PBEsol on r2SCAN geometries predicts that Be on W's site in amorphous W39Si23N38 (mean over sites) (remark: not checked against measurements; a learned potential made the glass; some hops differ from the host atom's; only 2 sites gave a value; sites were chosen for an easy hop of the host's atom) has a binding energy to a neighbouring W vacancy (positive if they attract) of 0.02 eV and an activation energy of the vacancy hop relative to W's own (barrier difference less binding) of -1.13 eV. PBEsol on r2SCAN geometries gives an Mg atom occupying an W site in amorphous Ru46W28N26 (mean of the per-site values) (remark: not checked against measurements; a learned potential made the glass; only 2 sites gave a value; sites were chosen for an easy hop of the host's atom) a binding energy to a neighbouring W vacancy (positive if they attract) of -0.26 eV, a barrier to hop into a neighbouring W vacancy of 0.25 eV and an activation energy of the vacancy hop relative to W's own (barrier difference less binding) of -0.78 eV.